Computed values

* stannite Cu2HgGeS4 [I-42m, No. 121], substitutional P impurity at the Ge site (P_Ge), substituted fraction x = 1/4: PET-OMat-S+D3(BJ) (machine-learned potential) substitution energy 1.18 eV
* tetragonal LaAuGa5 [P4/mmm, No. 123], neutral vacant Au site (Va_Au), calculated in a cell of 28 atoms: hybrid DFT (HSE06) density of states within about 0.4 eV of the Fermi level 0.341 states/eV per atom
* trigonal Pt5SSe5Te4 [P3m1, No. 156], substitutional P impurity at the Se site (P_Se) (site 2 of 5), substituted fraction x = 1/15: r²SCAN+D3(BJ) substitution energy 0.21 eV
* cubic Sn4GeC3 [P-43m, No. 215]: DFT (r2SCAN) density 6.404 g/cm³, mean distance to the nearest neighbour 2.284 Å, lattice constant a 5.329 Å, mean distance from C to its 4 nearest neighbours 2.257 Å, mean distance from Ge to its 4 nearest neighbours 2.476 Å
* V5Ga3 [I-4m2], (100) surface, 7.3 Å film: DFT (r2SCAN) density of states within about 0.2 eV of the Fermi level 0.806 states/eV per atom
* eta-AuSn4 [Ccce, No. 68]: MVS density of states within about 0.2 eV of the Fermi level 0.350 states/eV per atom
* W2S3Te [C2/m], sheet, 4 layers: HSE06+D3(BJ) electron affinity 3.35 eV
* Ga3B2NP4 [R3m], (11-20) surface, 6.9 Å film: hybrid DFT (HSE06) ionization potential 5.71 eV
* monoclinic In5GaP5As [Cm, No. 8], substitutional Se impurity at the P site (Se_P) (site 5 of 5), substituted fraction x = 1/15: MACE-MPA-0 (machine-learned potential) substitution energy -0.29 eV
* LaPdSn [Pnma]: MS-PBEl density of states within about 0.4 eV of the Fermi level 0.672 states/eV per atom
* monoclinic Na4Zn2TiSnS2Se6 [Cm, No. 8]: DFT (r2SCAN) formation energy -1.03 eV/atom
* rhombohedral TiMn2Co6As6 [R-3, No. 148]: BEEF-vdW density of states within about 0.4 eV of the Fermi level 0.827 states/eV per atom, spin polarisation near the Fermi level -6.07 %, largest spin moment on one atom 3.611 μB
* KFeF3 [Pm-3m], Ba substituting for K, 1 in 8: r²SCAN+rVV10 (remark: doubtful: the cells may be in different spin or electronic states, so their differences needn't come from the stated change) density of states within about 0.4 eV of the Fermi level 0.376 states/eV per atom
* tetragonal Cr2B, substitutional Co impurity at the Cr site (Co_Cr), substituted fraction x = 1/16: hybrid DFT (HSE06) density of states within about 0.4 eV of the Fermi level 0.404 states/eV per atom
* tetragonal MgZn2SnSe4 [I-42m, No. 121]: DFT (PBEsol) (remark: doubtful: the cell and its end members may not have kept one structure) energy of mixing from Zn3SnSe4 and Mg3SnSe4 in the I-42m structure 13.78 meV/atom
* monoclinic BaMoO4 [P2_1/m, No. 11], (001) slab, 14.9 Å slab: HLE16 ionization potential 7.08 eV
* trigonal HfCo6Ge4Si2 [P312, No. 149], substitutional Ga impurity at the Ge site (Ga_Ge) (site 1 of 3), substituted fraction x = 1/12: hybrid DFT (HSE06) (remark: doubtful: the cells may differ in a second way, such as a distortion that only some of them made, so their differences needn't come from the stated change) density of states within about 0.4 eV of the Fermi level 0.306 states/eV per atom
* 1T-TiSe2: mBEEF density of states within about 0.4 eV of the Fermi level 0.268 states/eV per atom
* monoclinic wolframite-type CuWO4, (010) slab, 5.5 Å slab: DFT (r2SCAN) (remark: not the ground state) electron affinity 6.47 eV
* rhombohedral Sc3Hf5N8 [R-3m, No. 166]: DFT (PBEsol) volume 11.3 Å³/atom
* melilite-type Ba2CuGe2O7, (100) slab, 8.5 Å slab: r²SCAN+rVV10 surface energy 1.64 J/m2
* tetragonal CaPt2GaSi [P4/nmm, No. 129], (100) slab, 8.3 Å slab: TM work function 3.94 eV
* tetragonal WIr5Al4 [P4/mmm, No. 123]: PET-OMat-S (machine-learned potential) elastic constant C44 152.0 GPa, Poisson's ratio (Hill average) 0.270, longitudinal speed of sound in a polycrystal 5.358 km/s, transverse speed of sound in a polycrystal 3.006 km/s, elastic Debye temperature 413.3 K
* tetragonal UBiTe [P4/nmm, No. 129], (100) slab, 6.5 Å slab: vdW-DF2 work function 4.46 eV